## Mo self-diffusion along the Σ5 (210)[001] symmetric tilt grain boundary in bcc Mo
r2SCAN results
remark: this method missed its lab check; may depend on the cell's width
Mo vacancy migration energy along [001]: 0.16 eV
Mo vacancy migration energy along [1-20]: 1.65 eV
diffusion barrier of the Mo self-interstitial along [001]: 0.29 eV
diffusion barrier of the Mo self-interstitial along [1-20]: 1.30 eV